First-principles data

[r2SCAN on r2SCAN+rVV10 geometries] free-standing (011) slab of polar orthorhombic (Pca21) Hf0.5Zr0.5O2 with 8 cation layers, polar axis c, Hf and Zr in alternate planes, with 3 × (O replaced by 2 F) on each face per 37 Å² cell (remark: not checked against measurements): parent bulk phase energy with the monoclinic (P21/c) bulk set to zero = 54.6 meV per cation, E_vac at the face with positive polarisation charge referenced to E_vac at the face with negative polarisation charge = -1.20 eV
[optB88-vdW//r2SCAN+rVV10] bare TiN(100), reaction Ru(PhEt)(Et-chd) → Ru(PhEt)* + Et-chd* (Ru(PhEt)(Et-chd) = (1-ethyl-1,4-cyclohexadiene)(ethylbenzene)ruthenium) at a full inhibitor layer of aniline (bound by aniline → C6H6N* + ½ H2; 4.5 per nm²), 1.78 nm² cell (remark: not checked against measurements; a structure isn't fully relaxed; a surface atom is drawn up, over an unknown barrier; from a constrained structure, not a true saddle; its electronic state is in doubt): ETS relative to the separated reactants = 5.29 eV, surface reaction barrier starting from the adsorbed state = 6.05 eV, ETS(inhibited) − ETS(uninhibited), each at its best site = 5.31 eV
[rev-vdW-DF2] OH* on Rh(211): shortest O–Rh bond length between adsorbate and surface = 2.07 Å, d(O–H) in the adsorbate = 0.98 Å
[RPBE on rescaled rev-vdW-DF2 geometries] single ruthenium atom substituted into the tantalum lattice 4.6 Å beneath the (110) face (remark: the same calculation in rev-vdW-DF2 missed its lab check on pure metals): reaction energy ΔE for host + Ru(s) → Ru-substituted host + Ta(s) = -1.14 eV
[B3LYP-D4/C-PCM] aqueous Si(OH)F2-F, before any attack on the bond shown by the dash: Si(central)–F(leaving) bond length = 1.582 Å
[scalar-relativistic MP2] pair of neutral Ne and La atoms in vacuum, lowest electronic state found, relative to the separate atoms (remark: not checked against measurements): E_int at R = 2 Å = 2.210 eV, E_int at R = 2.2 Å = 1.153 eV, E_int at R = 2.4 Å = 0.648 eV, E_int at R = 2.6 Å = 0.428 eV, E_int at R = 2.8 Å = 0.321 eV, E_int at R = 3 Å = 0.259 eV
[PBEsol + Landauer transport] interstitial O at the Σ3 (112)[1-10] symmetric tilt grain boundary in CsCl-type RuAl, 2.29 solute atoms per nm² (remark: the same calculation in r2SCAN missed its lab check on pure metals' clean boundaries): excess specific resistance relative to the clean boundary = 0.254 fΩ m², RA = 0.876 fΩ m², 1 − T̄ (T̄ = mean electron transmission probability) = 54.5 %, Landauer conductance per unit cross-sectional area = 0.6222 ×10¹⁵ S/m²
[ωB97M-V//ωB97X-D3(BJ)] gas-phase ion-pair formation e⁻ + MgMe(OH) → Mg(OH)⁺ + CH3⁻ + e⁻ (remark: not checked against measurements): reaction threshold energy from thermochemistry at 0 K = 10.12 eV
[TASK] an O vacancy with added N near the interface of amorphous SiO2 on amorphous InGaZnO4, 6.4 Å into the amorphous InGaZnO4 from interface 1 (remark: one site in one model; a metastable level in HSE06; the glass itself may hold the carrier; the same calculation in HSE06 missed its lab check): (0/-1) charge transition level above the a-InGaZnO4 VBM = 0.88 eV
[rev-vdW-DF2 on r2SCAN+rVV10 geometries] organosilicate glass (SiCOH) with one methyl group to three Si (modelled as Si30C10O55H30), reaction Si-CH3 + HF → Si-F + CH4 of one molecule with one Si-CH3 bond, at one 1.83 Å bond picked as typical, with the attacked Si bonded to 3 O and 1 C, and the leaving C to 3 H and 1 Si at angles of 110°, 111° and 112° to the bond (remark: barely checked against measurements; the glass is a bond-switching model; probably about 0.2 eV too low, to judge by coupled cluster on molecules): TS energy (relative to the isolated molecule and bare glass) = 1.43 eV, activation energy relative to the molecule's lowest-energy state next to the bond = 1.85 eV
[DFT (r2SCAN)] B-doped wurtzite Al0.75Sc0.25N with B on 8.33% of cation sites, (0001) film at +2% biaxial strain, one quasi-random Al32Sc12B4N48 cell, single domain (remark: not checked against measurements): e33 = 2.75 C/m², e31 = -0.50 C/m², e15 = -0.10 C/m², effective e31 of a clamped film = -2.08 C/m²
[r2SCAN+rVV10] Ga-doped wurtzite Al0.67Sc0.33N with Ga on 16.7% of cation sites, (0001) film at -2% biaxial strain, one quasi-random Al24Sc16Ga8N48 cell: crystal volume per cation-sublattice site = 22.96 Å³, c/a axial ratio = 1.611, mean dimensionless internal parameter, u = 0.3824, average in-plane stress (positive = tensile, negative = compressive) = -6.4 GPa
[rev-vdW-DF2] cyclic C(CC)CCCHCHCH adsorbed on the Mo(321) surface: net charge of the adsorbed species by Bader analysis = -2.61 e, ΔWF on adsorption, 1.11 nm² per adsorbate = -0.21 eV, highest adsorbate normal-mode frequency (harmonic approximation) = 3073 cm⁻¹
[r2SCAN with semicore states] amorphous indium zinc oxide with an atomic In:Zn ratio of 2:1, Zn atom (bonded to 4 O at 1.88 to 2.02 Å), defect-free, quenched sample 2 (remark: such values missed their lab check; a learned potential made the glass): electric quadrupole interaction constant C_Q(⁶⁷Zn) = 18.7 MHz
[r2SCAN+rVV10] a free-standing (011) film of 8 cation layers cut from polar orthorhombic (Pca21) ZrO2, polar axis c, with 3 HF taken up on each face per 38 Å² cell (remark: not checked against measurements; includes the effect of the field from its faces' net charge): excess stress per surface in the direction of the 5.27 Å cell edge (positive values tensile) = -1.07 N/m, excess stress per surface transverse to the 5.27 Å cell edge (positive values tensile) = -2.57 N/m, magnitude of the excess stress σxy per face (x along the 5.27 Å cell edge) = 0.35 N/m
[transition-state theory on optB88-vdW//r2SCAN+rVV10] bare Cu(111) slab, reaction [C5H4N]* + HfI4 → I* + [C5H4N]HfI3* at a full inhibitor layer of pyridine (bound by pyridine → C5H4N* + ½ H2; 4.7 per nm²), less one molecule per cell,, 1.48 nm² cell, gas at 10 Pa (remark: not checked against measurements; a higher saddle may lie on the way; with estimated vibrations): log10 of the one-way (forward) rate per site in s⁻¹ at 250 °C, with no reverse reaction = 3.9
[ωB97M-V//ωB97X-D3(BJ)] gaseous StBu⁺, rearranged, cation of: tert-butanethiyl radical: GS spin multiplicity = 1
[DFT (r2SCAN)] tungsten (W) (Im-3m, no. 229), jump of one solute Mn atom into a neighboring W vacancy, 2.74 Å jump with fractional vector 0.5, 0.5, 0.5 (remark: not checked against measurements): energy barrier Eb = 1.09 eV
[hybrid DFT (HSE06)] oxygen vacancy (V_O) in amorphous indium gallium zinc oxide with In:Ga:Zn = 4:1:1, mean over samples (remark: a learned potential made the glass; not checked against measurements; the RPA puts such levels lower in energy; some of its traps are shallow in r2SCAN, and may ionise in a larger cell): depth of the thermodynamic transition level ε(+2/0) below the CBM, using the most stable site for each charge = -0.48 eV
[ωB97M-V//PBE0-D3(BJ)] the gas-phase reaction ZnHEt → ZnH2 + C2H4 (remark: not checked against measurements): single-step barrier height in enthalpy at 298 K = 184.7 kJ/mol, activation Gibbs energy ΔG‡ at 298 K and 1 bar for a single step = 188 kJ/mol, activation Gibbs energy ΔG‡ at 500 K and 1 bar for a single step = 190 kJ/mol, activation Gibbs energy ΔG‡ at 700 K and 1 bar for a single step = 192 kJ/mol
[r2SCAN+rVV10] rutile TiO2 with 2 Sc_Ti and 1 V_O per 8-f.u. cell, lowest arrangement found, (001) film at -2% biaxial strain, space group Imm2 (remark: not checked against measurements): strain energy with respect to the stress-free structure = 24.5 meV per formula unit, mean of the two in-plane principal stresses (tension taken as positive) = -6.2 GPa
[LAK on r2SCAN geometries] amorphous gallium zinc oxide with an atomic Ga:Zn ratio of 1:2, Ga atom (bonded to 4 O; 3.00 Å from the defect) at an O vacancy holding one H (charge +1; as H on metal; the missing O was bonded to 4 Zn; nearest metals Zn at 1.8 Å, Zn at 2.0 Å, Zn at 2.5 Å, Zn at 3.0 Å and Ga at 3.0 Å) (remark: such values missed their lab check; a learned potential made the glass): ⁷¹Ga quadrupole coupling C_Q (eQV_zz/h) = -14.4 MHz
[ωB97M-V//ωB97X-D3(BJ)] gas-phase dissociation HfCl4(OMe2)⁻ → HfCl3(OMe2) + Cl⁻ (remark: not checked against measurements): dissociation energy D_0 = 2.30 eV
[r2SCAN on r2SCAN+rVV10 geometries] bare monoclinic HfO2(001), reacted H2O (split into OH (on Hf) and H (on O)), coverage 0.95 per nm² (remark: the surface is metastable, as it has a lower form; other products may be lower): ΔE_vac relative to the adsorbate-free surface = -0.36 eV